{"compound": "Fe2GeO5", "space_group": "Cmcm", "method": "DFT-HSE06", "calculated bandgap [eV]": 3.61}
{"compound": "lead cadmium oxide PbCd₂O₄", "space_group": "Pbam, orthorhombic", "method": "DFT-HSE06", "calculated bandgap [eV]": 1.16, "expt.": "PbCd2O4 (amorphous): optical gap 1.8 eV"}
{"compound": "ScBi₂O₄Cl", "space_group": "P4/mmm, tetragonal", "method": "DFT-HSE06", "calculated bandgap [eV]": 2.66}
{"compound": "intermetallic SrNiRhCu", "space_group": "R3m, rhombohedral", "method": "DFT-r2SCAN", "calculated bandgap [eV]": 0.00}
{"compound": "Na6MgF8", "space_group": "Fm-3m", "method": "DFT-HSE06", "calculated bandgap [eV]": 8.74}
{"compound": "Li3Mg2WO6", "space_group": "C2/m", "method": "DFT-HSE06", "calculated bandgap [eV]": 1.82}
{"compound": "intermetallic Rh₃Ga", "space_group": "I4/mmm, tetragonal", "method": "DFT-HSE06", "calculated bandgap [eV]": 0.00}
{"compound": "barium magnesium tin germanide Ba₂Mg₄Sn₃Ge", "space_group": "P-4m2, tetragonal", "method": "DFT-r2SCAN", "calculated bandgap [eV]": 0.00}
{"compound": "AuBr (aurous bromide)", "space_group": "P4₂/ncm, tetragonal", "method": "r2SCAN+rVV10", "calculated bandgap [eV]": 1.80}
{"compound": "potassium sodium chromium hydride K₂NaCrH₆", "space_group": "Fm-3m, cubic", "method": "DFT-HSE06", "calculated bandgap [eV]": 4.77}
{"compound": "yttrium hafnium nitride YHf₂N₃", "space_group": "Immm, orthorhombic", "method": "DFT-HSE06", "calculated bandgap [eV]": 0.00}
{"compound": "TlLiPo", "space_group": "P4/nmm, tetragonal", "method": "r2SCAN+rVV10", "calculated bandgap [eV]": 0.99}